{"compound": "LiCu2P2", "space_group": "I4/mmm", "system": "(100) surface, 3.9 Å film", "method": "PBE", "density of states within about 0.2 eV of the Fermi level [states/eV per atom]": 0.461}
{"compound": "AuCuSn2", "space_group": "Pnnm", "system": "(001) surface, 8.7 Å film", "method": "PBE", "density of states within about 0.2 eV of the Fermi level [states/eV per atom]": 0.377}
{"compound": "PaC2", "space_group": "I4/mmm", "system": "(001) surface, 6.1 Å film", "method": "LDA", "density of states within about 0.2 eV of the Fermi level [states/eV per atom]": 1.415}
{"compound": "CuSnO₂", "space_group": "P4mm, No. 99", "system": "nanosheet, thickness of 2 layers", "method": "r²SCAN", "remark": "doubtful", "density of states within about 0.2 eV of the Fermi level [states/eV per atom]": 0.240}